Simulation summary

C on S's site next to a vacancy of S in 2H-MoS2 (P63/mmc) (2H polytype, at the measured lattice, charge -1, Cs but nearly C3v symmetry) was studied in PBEsol, where its average distance between the defect C atom and 3 neighboring Mo atoms equals 1.965 Å.